When PtIrSi₂ (space group No. 31) is calculated with DFT (r2SCAN), the formation energy is -0.8 eV/atom.
We ran DFT (PBE) on Al₂Ga₂AsSb₃ (space group No. 115) and found that its electron effective mass is 0.03 m_e.
When In₃ScN₄ (space group No. 221) is calculated with DFT (PBEsol), the calculated smallest direct gap is 0.745 eV.
When Li₇NaO₄ (space group No. 215) is calculated with GW (G0W0@PBE), the calculated band gap is 6.7 eV.
We ran DFT (PBE) on β-RuNb (remark: without LO-TO splitting) and found that its highest zone-center phonon is 120 cm-1.
We ran PET-OMat-S (machine-learned potential) on HfZrSr₂O₆ (space group No. 123) (at 16 GPa) and found that its volume is 13 Å³/atom.
We ran DFT (PBEsol) on Ni7AuIn4 (space group P-6m2) (at 4 GPa) and found that its change in volume is -2.409 %.
When VTiBa₂S₆ (space group No. 164) is calculated with DFT-LDA (remark: doubtful: it includes the strain energy of another functional's geometry), the formation energy is -1.7 eV/atom.
When SrK₂H₂Br₂ (space group No. 123) (at 4 GPa) is calculated with PET-OMAD-S+D3(BJ) (machine-learned potential), the lowest optical phonon at the zone centre (negative if imaginary) is -377.0 cm⁻¹.
We ran SevenNet-0 (machine-learned potential) on CuBa₂S₃ (space group No. 174) and found that its volume is 36 Å³/atom.
We ran PBE+D3(BJ) on WTi2ReS8 (space group P-6m2) (+0.8% biaxial strain in the (0001) plane) and found that its strain normal to the (0001) plane is -0.211 %.
When Sc₂O₂Se (space group No. 139) (at 9 GPa) is calculated with CHGNet 0.3.0 (machine-learned potential), the volume is 14 Å³/atom.
When SnCuIn₂ (space group No. 11) is calculated with DFT (PBE), the density of states within about 0.2 eV of the Fermi level is 0.395 states/eV per atom.
We ran DFT (r2SCAN) on a sheet of Sc2Se2Te (+3.6% biaxial strain in its plane) and found that its electron effective mass is 1.26 m_e.
When FeLi₂O₃ (space group No. 36) is calculated with vdW-DF2 (remark: doubtful: it includes the strain energy of another functional's geometry), the formation energy is -2.0 eV/atom.
We ran PET-OMat-S (machine-learned potential) on NbZr2MoB8 (space group Pmmm) and found that its bulk modulus is 253 GPa.
We ran PET-OMat-S+D3(BJ) (machine-learned potential) on MgZnO2 (space group P3m1) (-1% uniaxial strain along [0001]) and found that its volume is 12 Å³/atom.
We ran r2SCAN+rVV10 on Ti2CCl2 (space group P-3m1) and found that its formation energy is -1.7 eV/atom.
We ran PET-MAD-S 1.6 (machine-learned potential) on a sheet of SnTaS₄ (+3% biaxial strain in its plane) and found that its energy relative to the unstrained cell is 16.74 meV/atom and its mean in-plane stress, positive in tension is 2.329 N/m.
When Mo₂W (space group No. 12) (+5.4% shear strain between [010] and [001]) is calculated with DFT (PBEsol), the calculated band gap is 0.0 eV.
We ran LAK on Co₂Pt₂GeSi₃ (space group No. 6) and found that its density of states within about 0.2 eV of the Fermi level is 0.157 states/eV per atom.
We ran DFT (PBE) on MoTiN₂ (space group No. 123) and found that its volume is 10 Å³/atom.
When Al₂Cr₃TiC₂ (space group No. 156) (+2.4% uniaxial strain along [11-20]) is calculated with DFT (PBEsol), the volume is 12 Å³/atom.
When Fe₃Mn (space group No. 123) is calculated with DFT (r2SCAN), the density of states within about 0.2 eV of the Fermi level is 0.856 states/eV per atom, the mean Fermi velocity is 3.292 10⁵ m/s, the spin polarisation near the Fermi level is -70.18 % and the largest spin moment on one atom is 3.483 μB.